formula & space group & case & theory & remark & substitution energy [eV] \\
\hline
Na$_{2}$TcI$_{6}$ (sodium technetium iodide) & R$\bar{3}$ & substitutional tellurium on the iodine site (TeI), 1-in-24 replacement & rVV10 & - & 0.99 \\
CuAu-type CuInS$_{2}$ & - & substitutional germanium on the indium site (GeIn), 1-in-8 replacement & DFT (LDA) & doubtful: it includes the strain energy of another functional's geometry & 1.43 \\